Calculated properties

orthorhombic Ba4SbTe2I (space group Cmme) was studied in DFT (r2SCAN), where its E_f equals -1.90 eV per atom.
orthorhombic W2Ru5Co (space group Amm2) was studied in MACE-MPA-0 (machine-learned potential), where its E_f equals -0.06 eV per atom.